With Boltzmann equation in r²SCAN+rVV10, we obtain for Cd2ZnSe2S (Imm2) (temperature: 300) an average lattice thermal conductivity at room temperature (r2SCAN+rVV10) of 5.73 W/m-K, a smallest principal value of the lattice thermal conductivity tensor at room temperature from the Boltzmann transport equation with r²SCAN of 5.28 W/m-K, a lattice thermal conductivity anisotropy ratio κ_max/κ_min at room temperature (BTE, r2SCAN) of 1.16, a mean relative phonon linewidth at room temperature (BTE, r2SCAN) of 2.34 % and a coherence fraction κC/(κP + κC) at room temperature from r2SCAN BTE calculations of 1.64 %.
Calculations on Hg2CdTe2S (Cmc21) with HSE06+D3 yield a heat of formation of -0.32 eV/atom.
Calculations on MgWIr2 (Fm-3m) with DFT-r2SCAN yield a magnetic moment of 0.45 μ_B/atom.
With Boltzmann equation in r²SCAN+U, we obtain for nickel sulphate (Cmcm) a wave-like tunneling fraction of the lattice thermal conductivity at room temperature from the Boltzmann transport equation with r2SCAN+U of 2.09 % and a mean relative phonon linewidth at room temperature (BTE, r2SCAN+U) of 1.22 %.
With r²SCAN+rVV10, we obtain for ordered CdTe0.25S0.75 (I-42m) a compression modulus of 57 GPa.
With DFT-r2SCAN, we obtain for the (100) face of Al2SeS2 (I41md) an E_surf of 0.63 J/m2.
Calculations on Ti5VC3 (C2/m) with r²SCAN, from the optical spectrum yield a Drude plasma energy ħω_p of 3.07 eV.
Calculations on LiMgZr (P4/nmm) with DFT-r2SCAN yield a compression modulus of 36 GPa.
Calculations on the (001) face of Hg3BeTe4 (I-42m) with r²SCAN+rVV10 yield an E_surf of 0.30 J/m2.
With r²SCAN+rVV10, we obtain for CaAl2Si2-type BaMg2As2 (P-3m1) an average volume per atom of 26.7 Å³ per atom.
With r²SCAN+U, we obtain for NaCuO2 (C2/m) a magnetic moment of 0.00 μ_B/atom.
Calculations on HfPd6Sn (Fm-3m) with DFT-r2SCAN yield a compression modulus of 182 GPa.